1. HgZnSSe in Cm, monoclinic: N12 reciprocal of the direction-averaged inverse hole effective mass 0.150 mₑ
2. ZrGe2O6 in P-31m, trigonal: DFT (PBEsol) (remark: doubtful) reciprocal of the direction-averaged inverse hole effective mass 1.884 mₑ
3. AuInTe2 in Pccm, orthorhombic: DFT-LDA reciprocal of the direction-averaged inverse hole effective mass 0.643 mₑ
4. ZrS2I2 in C2/m, monoclinic: r²SCAN+D3(BJ)-ATM reciprocal of the direction-averaged inverse hole effective mass 1.964 mₑ
5. GaAl3InBP6 in Cm: DFT (PBEsol) reciprocal of the direction-averaged inverse hole effective mass 0.394 mₑ
6. SrAl2Te4 in P4/nbm, tetragonal: TASK reciprocal of the direction-averaged inverse hole effective mass 0.364 mₑ
7. Ag2CdSiS4 in I-42m, tetragonal: r²SCAN+SOC reciprocal of the direction-averaged inverse hole effective mass 0.979 mₑ
8. silver(I) tricyanomethanide in Ima2, orthorhombic, freestanding sheet, 1-layer-thick film: rVV10 reciprocal of the direction-averaged inverse hole effective mass 1.268 mₑ
9. InAl2Ga3PAs5 in Cm, monoclinic: DFT (r2SCAN) reciprocal of the direction-averaged inverse hole effective mass 0.178 mₑ, formation energy referenced to the Cm phases of InAl5PAs5 and InGa5PAs5 1.500 meV atom⁻¹
10. Cd3Hg2SeTe4 in R3m, rhombohedral: DFT (r2SCAN) (remark: doubtful: the gap is so narrow that the bands may be inverted) reciprocal of the direction-averaged inverse hole effective mass 0.067 mₑ
11. Hf3S5Se in Cm, monoclinic: r²SCAN+D3(BJ) reciprocal of the direction-averaged inverse hole effective mass 0.473 mₑ
12. CsRbMgMnF6 in Pmmm: mBEEF (remark: doubtful) reciprocal of the direction-averaged inverse hole effective mass 2.068 mₑ
13. Sr2ZnO2I2 in I4/mmm, tetragonal: EV93 reciprocal of the direction-averaged inverse hole effective mass 0.766 mₑ
14. MgZn2S2Se in Imm2, orthorhombic: r²SCAN+D3(BJ)-ATM reciprocal of the direction-averaged inverse hole effective mass 0.513 mₑ
15. wolframite-type gallium orthoniobate: r²SCAN+D3(BJ)-ATM (remark: doubtful) reciprocal of the direction-averaged inverse hole effective mass 2.119 mₑ
16. CsK2NaAu2As2 in Pm, monoclinic: DFT (PBEsol) (remark: doubtful) reciprocal of the direction-averaged inverse hole effective mass 1.637 mₑ